First-principles data

Task: estimate the DFT (r2SCAN) result for an O atom (bonded to 2 In, 1 Ga and 1 Zn; 2.94 Å from the defect) at an O vacancy holding one H (charge -1; as H on metal; the missing O was bonded to 2 In, 1 Ga and 1 Zn; nearest metals In at 2.1 Å, Ga at 2.1 Å, Zn at 2.2 Å, In at 2.3 Å and Zn at 3.3 Å) in amorphous InGaZnO4 (remark: such values missed their lab check; a learned potential made the glass; it may ionize in a larger cell; metals trap two of the electrons, and in HSE06 such forms are almost never as stable as charge +1).
Answer: ¹⁷O quadrupole coupling C_Q (eQV_zz/h) 2.19 MHz and EFG tensor asymmetry 0.20

Q: What does LAK on r2SCAN geometries give for an O atom (bonded to 3 Ga; 3.32 Å from the defect) at an O vacancy holding one H (charge +1; as H on metal; the missing O was bonded to 2 Ga and 1 Zn; nearest metals Ga at 1.8 Å, Zn at 1.9 Å, Ga at 2.6 Å, Ga at 2.7 Å and Ga at 3.7 Å) in a-InGaZnO (In:Ga:Zn = 2:1:1) (remark: such values missed their lab check; a learned potential made the glass)?
A: The ¹⁷O quadrupole coupling C_Q (eQV_zz/h) is 5.56 MHz.

Task: estimate the r2SCAN with semicore states result for an O atom (bonded to 2 Ga and 1 Zn at 1.88 to 1.93 Å) in a-InGaZnO (In:Ga:Zn = 1:3:2) (defect-free, quenched sample 1) (remark: such values missed their lab check; a learned potential made the glass).
Answer: ¹⁷O quadrupole coupling C_Q (eQV_zz/h) 6.01 MHz

Q: What does LAK on r2SCAN geometries give for an O atom (bonded to 4 In; 3.84 Å from the defect) at an O vacancy holding one H (charge +1; as H on metal; the missing O was bonded to 4 In; nearest metals In at 2.1 Å, In at 2.2 Å, In at 2.8 Å, Zn at 3.2 Å and In at 3.2 Å) in a-In-Zn-O (cation ratio In:Zn = 1:1) (remark: such values missed their lab check; a learned potential made the glass; includes a lasting rearrangement of the glass)?
A: The ¹⁷O quadrupole coupling C_Q (eQV_zz/h) is 2.58 MHz.

Q: What does LAK on r2SCAN geometries give for an O atom (bonded to 2 In and 1 Ga; 3.82 Å from the defect) at an O vacancy holding one H (charge +1; as H on metal; the missing O was bonded to 1 In and 2 Ga; nearest metals Ga at 2.1 Å, In at 2.3 Å, Ga at 2.7 Å, Ga at 3.3 Å and In at 3.5 Å) in a-In-Ga-O (cation ratio In:Ga = 3:1) (remark: such values missed their lab check; a learned potential made the glass)?
A: The ¹⁷O quadrupole coupling C_Q (eQV_zz/h) is 5.39 MHz.

Q: What does LAK on r2SCAN geometries give for an O atom (bonded to 1 In and 3 Zn; 2.82 Å from the defect) at interstitial H (charge -1; as a hydroxyl; nearest metals Zn at 2.4 Å, Zn at 2.4 Å, Zn at 2.6 Å, Ga at 2.7 Å and Ga at 2.8 Å) in a-InGaZnO (In:Ga:Zn = 1:3:6) (remark: such values missed their lab check; a learned potential made the glass; metals trap two of the electrons, and in HSE06 such forms are almost never as stable as charge +1; includes a lasting rearrangement of the glass)?
A: The ¹⁷O quadrupole coupling C_Q (eQV_zz/h) is -3.28 MHz.

Q: What does DFT (r2SCAN) give for an O atom (neighbours Zn at 1.92 Å (which has 4 O), Zn at 1.97 Å (4 O), Zn at 2.03 Å (4 O), In at 2.22 Å (6 O); 2.7 Å from the defect) at an O vacancy holding two H (charge 0; as two H on metals; the missing O was bonded to 2 In and 2 Zn; nearest metals In at 2.1 Å, Zn at 2.2 Å, Zn at 2.3 Å, In at 2.3 Å and Zn at 3.3 Å) in a-In-Zn-O (cation ratio In:Zn = 2:1) (remark: such values missed their lab check; a learned potential made the glass)?
A: The ¹⁷O quadrupole coupling C_Q (eQV_zz/h) is -2.76 MHz and the EFG tensor asymmetry is 0.32.

Task: estimate the DFT (r2SCAN) result for an O atom (bonded to 3 In and 1 Ga; 3.23 Å from the defect) at an O vacancy holding one H (charge +1; as H on metal; the missing O was bonded to 3 In and 1 Zn; nearest metals In at 2.0 Å, In at 2.2 Å, Zn at 2.3 Å, In at 2.4 Å and Zn at 3.2 Å) in a-InGaZnO (In:Ga:Zn = 4:1:1) (remark: such values missed their lab check; a learned potential made the glass).
Answer: ¹⁷O quadrupole coupling C_Q (eQV_zz/h) 2.07 MHz and EFG tensor asymmetry 0.45

Q: What does r2SCAN with semicore states give for an O atom (bonded to 4 In at 2.12 to 2.36 Å) in a-InGaZnO (In:Ga:Zn = 3:1:2) (defect-free, quenched sample 3) (remark: such values missed their lab check; a learned potential made the glass)?
A: The ¹⁷O quadrupole coupling C_Q (eQV_zz/h) is 2.98 MHz.

Task: estimate the LAK on r2SCAN geometries result for an O atom (neighbours In at 2.02 Å (which has 5 O), In at 2.09 Å (5 O), In at 2.10 Å (3 O); 2.88 Å from the defect) at an O vacancy (charge 0; the missing O was bonded to 1 In and 2 Zn; nearest metals In at 1.7 Å, Zn at 1.7 Å, Zn at 2.6 Å, In at 3.5 Å and In at 3.6 Å) in a-In-Zn-O (cation ratio In:Zn = 5:1) (remark: such values missed their lab check; a learned potential made the glass).
Answer: ¹⁷O quadrupole coupling C_Q (eQV_zz/h) 4.93 MHz and EFG tensor asymmetry 0.40

Q: What does DFT (r2SCAN) give for an O atom (bonded to 1 In and 3 Zn; 3.29 Å from the defect) at an O vacancy (charge 0; the missing O was bonded to 4 Zn; nearest metals Zn at 1.5 Å, Zn at 1.8 Å, Zn at 2.0 Å, Zn at 2.4 Å and Zn at 3.2 Å) in a-In-Zn-O (cation ratio In:Zn = 1:5) (remark: such values missed their lab check; a learned potential made the glass)?
A: The ¹⁷O quadrupole coupling C_Q (eQV_zz/h) is -2.86 MHz and the EFG tensor asymmetry is 0.84.

Task: estimate the HSE06 on r2SCAN geometries result for an O atom (bonded to 3 In; 3.01 Å from the defect) at an O vacancy holding two H (charge 0; as two H on metals; the missing O was bonded to 3 In; nearest metals In at 2.0 Å, In at 2.2 Å, In at 2.5 Å, Zn at 2.6 Å and In at 3.6 Å) in a-InGaZnO (In:Ga:Zn = 3:1:1) (remark: such values missed their lab check; a learned potential made the glass).
Answer: ¹⁷O quadrupole coupling C_Q (eQV_zz/h) 5.15 MHz